At the r2SCAN level, a neutral Pt-on-Bi antisite in Pt5InBi (space group P4/mmm) (28-atom cell) shows a DOS near E_F (about ±0.4 eV) of 0.573 states/eV per atom.

At the r2SCAN+SOC level, cubic VRh7 (space group Fm-3m, no. 225) shows a DOS near E_F (about ±0.4 eV) of 1.053 states/eV per atom.

According to HSEsol, a neutral missing Sn atom in tetragonal Ti2ZnSn (space group P4/mmm, no. 123) (32 atoms/cell) has a DOS near E_F (about ±0.4 eV) of 0.607 states/eV per atom.

At the LDA level, a neutral Ni-on-As antisite defect in gersdorffite (NiAsS) (space group P2_13, no. 198) (24 atoms/cell) shows a DOS near E_F (about ±0.4 eV) of 0.632 states/eV per atom, a total magnetic moment per cell of 0.000 Bohr magnetons and a largest single-site spin moment (m_max) of 0.000 Bohr magnetons.

At the HSE06 level, a Mg dopant on a Ti site (site 2 of 3) in tetragonal Ti5Cu3 (space group P4/mmm, no. 123) (site fraction 1/20) shows a DOS near E_F (about ±0.4 eV) of 0.638 states/eV per atom.

At the r2SCAN level, a Zr dopant on a Ta site (site 1 of 2) in monoclinic Ta2MoAlN2 (space group P2_1/m, no. 11) (site fraction 1/8) shows a DOS near E_F (about ±0.4 eV) of 0.337 states/eV per atom.

At the LDA level, trigonal EuMg2Sb2 (space group P-3m1, no. 164) shows a DOS near E_F (about ±0.4 eV) of 1.377 states/eV per atom, a DOS spin polarization near E_F of 96.47 % and a largest single-site spin moment (m_max) of 6.793 Bohr magnetons.

At the HSE06 level, a neutral Zr-on-Cu antisite in ZrRh2Cu (space group Fm-3m) (32-atom cell) shows a DOS near E_F (about ±0.4 eV) of 0.295 states/eV per atom.

At the r2SCAN level, a neutral missing Si atom (8-fold site) in trigonal Hf5Si4 (space group P-31m, no. 162) (54 atoms/cell) shows a DOS near E_F (about ±0.4 eV) of 0.434 states/eV per atom.

According to SOGGA11, a neutral Ba vacancy in Ba2In7Al (space group P-4m2) (30-atom cell) has a DOS near E_F (about ±0.4 eV) of 0.312 states/eV per atom.

At the OFR2 level, SrAuSbSe3 (space group P21/m) shows a DOS near E_F (about ±0.4 eV) of 0.092 states/eV per atom.

At the AM05 level, a neutral missing Pt atom (next to 8 Al, 5 Pt and 1 Ru) in tetragonal RuRhPt2Al4 (space group P4mm, no. 99) (32 atoms/cell) shows a DOS near E_F (about ±0.4 eV) of 0.317 states/eV per atom.

According to HSEsol, an Ag dopant on a Ni site in cubic Ni4CuIn (space group F-43m, no. 216) (site fraction 1/16) (remark: not the ground state; doubtful) has a DOS near E_F (about ±0.4 eV) of 0.600 states/eV per atom.

At the PBEsol level, a neutral missing Nb atom (site 1 of 2) in orthorhombic Ti3Nb2Ru6Al (space group Pmm2, no. 25) (24 atoms/cell) (remark: doubtful: the average over energy may be far from the value at the Fermi level itself, and can even change the other way) shows a DOS near E_F (about ±0.4 eV) of 0.410 states/eV per atom.

At the PBEsol level, A15 Ti3Au shows a DOS near E_F (about ±0.4 eV) of 1.077 states/eV per atom.

According to LDA, orthorhombic Au3Ag (space group Cmmm, no. 65) (remark: doubtful) has a DOS near E_F (about ±0.4 eV) of 0.267 states/eV per atom.

According to revTPSS, a neutral Pt-on-Pd antisite defect in tetragonal PtPdSi (space group P4/nmm, no. 129) (24 atoms/cell) has a DOS near E_F (about ±0.4 eV) of 0.212 states/eV per atom.

According to r2SCAN, monoclinic HfZr4In (space group P2/m, no. 10) has a DOS near E_F (about ±0.4 eV) of 1.077 states/eV per atom, a VRH shear modulus G of 40.07 GPa, a Young's modulus E in the Hill approximation of 105.9 GPa, a Hill-averaged Poisson ratio of 0.321, a speed of sound (longitudinal, polycrystalline) of 4.344 km s⁻¹ and a transverse elastic wave velocity in the polycrystal of 2.230 km s⁻¹.

According to N12, tetragonal Mg2MnRh3 (space group P4/mmm, no. 123) has a DOS near E_F (about ±0.4 eV) of 0.794 states/eV per atom and a largest single-site spin moment (m_max) of 3.237 Bohr magnetons.

At the LDA level, tetragonal LaV2Si2C (space group P4/mmm, no. 123) shows a DOS near E_F (about ±0.4 eV) of 0.639 states/eV per atom.

At the rVV10 level, trigonal ordered Zr0.2Ti0.8S2 (space group P-3m1, no. 164) (remark: doubtful: the average over energy may be far from the value at the Fermi level itself, and can even change the other way) shows a DOS near E_F (about ±0.4 eV) of 0.252 states/eV per atom.

At the PBEsol level, orthorhombic Ga4NAs3 (space group Amm2, no. 38) shows a DOS near E_F (about ±0.4 eV) of 0.153 states/eV per atom.

According to HISS, a Ca dopant on a Mg site in cubic Mg2Pt6B (space group Fm-3m, no. 225) (site fraction 1/8) has a DOS near E_F (about ±0.4 eV) of 0.341 states/eV per atom.

According to r2SCAN+D3(BJ), neutral O at an interstitial site in tetragonal Cu9Al2Ge (space group P4/mmm, no. 123) (48 atoms/cell) has a DOS near E_F (about ±0.4 eV) of 0.272 states/eV per atom.

According to r2SCAN, tetragonal Sr4SbP2 (space group I-42d, no. 122) has a DOS near E_F (about ±0.4 eV) of 0.782 states/eV per atom.

According to HSE06, orthorhombic Sc4P3S (space group Cmmm, no. 65) has a DOS near E_F (about ±0.4 eV) of 0.196 states/eV per atom, a VRH shear modulus G of 75.41 GPa, a Young's modulus E in the Hill approximation of 182.9 GPa, a highest Γ-point phonon frequency of the simulation cell of 355.3 cm⁻¹, a Hill-averaged Poisson ratio of 0.212 and a speed of sound (longitudinal, polycrystalline) of 7.740 km s⁻¹.

At the r2SCAN level, a neutral Ni-on-Co antisite defect in hexagonal CoNi3 (space group P-6m2, no. 187) (36 atoms/cell) shows a DOS near E_F (about ±0.4 eV) of 1.194 states/eV per atom, a DOS spin polarization near E_F of -74.14 %, a total magnetic moment per cell of 33.81 Bohr magnetons and a largest single-site spin moment (m_max) of 1.970 Bohr magnetons.

According to PBEsol, tetragonal ordered Ba0.5Sr0.5La4Mg (space group I4/mmm, no. 139) has a DOS near E_F (about ±0.4 eV) of 1.314 states/eV per atom, a highest Γ-point phonon frequency of the simulation cell of 194.4 cm⁻¹ and a SrLa4Mg–BaLa4Mg mixing energy (P4/mmm endmembers as reference) of 0.985 meV/atom.

At the PBEsol level, a neutral Nb-on-Pt antisite defect in cubic Nb6PtGe (space group Pm-3, no. 200) (32 atoms/cell) shows a DOS near E_F (about ±0.4 eV) of 1.046 states/eV per atom.

At the BEEF-vdW level, neutral B at an interstitial site in cubic Ca6InO8 (space group Fm-3m, no. 225) (30 atoms/cell) (remark: doubtful: the average over energy may be far from the value at the Fermi level itself, and can even change the other way) shows a DOS near E_F (about ±0.4 eV) of 0.086 states/eV per atom.

At the PBEsol level, a neutral Hf-on-Mg antisite defect in cubic MgHfPtZn (space group F-43m, no. 216) (32 atoms/cell) shows a DOS near E_F (about ±0.4 eV) of 0.370 states/eV per atom.

According to r2SCAN, a neutral Ru-on-Fe antisite in La2RuFeSi4 (space group Amm2) (32-atom cell) has a DOS near E_F (about ±0.4 eV) of 0.503 states/eV per atom.